{"formula": "In2NAs", "sg": "P3m1", "case": "C substituting for N, 1 in 9", "xc": "r2SCAN meta-GGA", "remark": "doubtful: it includes the strain energy of another functional's geometry", "energy of substitution [eV]": 1.45}
{"formula": "fluorite-type strontium chloride", "case": "Br at the Cl position, 1 in 16", "xc": "revPBE", "energy of substitution [eV]": 0.56}
{"formula": "calcite-type SrCO3", "sg": "R-3c", "case": "Mg substituting for Sr, 1 in 8", "xc": "PBEsol+D3(BJ)", "remark": "doubtful: it includes the strain energy of another functional's geometry", "energy of substitution [eV]": 1.58}
{"formula": "O4Se2Si3", "sg": "C2", "case": "Ge at the Si position (4-fold site), 1 in 9", "xc": "PBE+D3(BJ)", "remark": "doubtful: it includes the strain energy of another functional's geometry", "energy of substitution [eV]": 1.83}
{"formula": "AlInMgO4", "sg": "R3m", "case": "Sc at the Mg position, 1 in 4", "xc": "DFT-LDA", "remark": "doubtful: it includes the strain energy of another functional's geometry", "energy of substitution [eV]": -0.98}
{"formula": "CaNiH3", "sg": "Pm-3m", "case": "Pb substituting for Ca, 1 in 8", "xc": "DFT (PBEsol)", "remark": "doubtful", "energy of substitution [eV]": 3.16}
{"formula": "R8 germanium", "sg": "R-3", "case": "substitutional In dopant (site 2 of 2), 1 in 32", "xc": "rev-vdW-DF2", "remark": "doubtful: it includes the strain energy of another functional's geometry", "energy of substitution [eV]": 0.42}
{"formula": "AlGa2InP4", "sg": "P-4m2", "case": "O at the P position (next to 2 Al and 2 Ga), 1 in 16", "xc": "r²SCAN+rVV10", "remark": "doubtful: it includes the strain energy of another functional's geometry", "energy of substitution [eV]": -1.15}
{"formula": "hexagonal La2O3", "sg": "P-3m1", "case": "Y substituting for La, 1 in 12", "xc": "DFT (PBEsol)", "energy of substitution [eV]": -0.14}
{"formula": "ordered Ge1.5Si1.5N4", "sg": "P-6", "case": "O at the N position (next to 1 Ge and 2 Si), 1 in 24", "xc": "revPBE", "remark": "doubtful: it includes the strain energy of another functional's geometry", "energy of substitution [eV]": 0.06}
{"formula": "Ba2O6SnZr", "sg": "Fm-3m", "case": "Cl at the O position, 1 in 24", "xc": "DFT (PBE)", "energy of substitution [eV]": 4.97}
{"formula": "Li2CuP", "sg": "P63/mmc", "case": "Mg substituting for Li, 1 in 16", "xc": "DFT (PBE)", "energy of substitution [eV]": 0.91}